Formula & Symmetry & Method & Remark & Total magnetic moment per atom [μB/atom] \\
\hline
YMn3Hf3Ge6 & P6mm, #183 & DFT-r2SCAN & doubtful: it relaxed to a cell whose proportions differ from the given one's by over 8% & 0.87 \\